Calculated properties

monoclinic VO (space group C2/m) by HSE06 hybrid DFT -> magnetic moment per atom 0.00 μ_B/atom
trigonal LaGa$_{2}$Ge$_{2}$ (space group P$\bar{3}$m1) by r2SCAN meta-GGA -> formation energy from the elements -0.49 eV per atom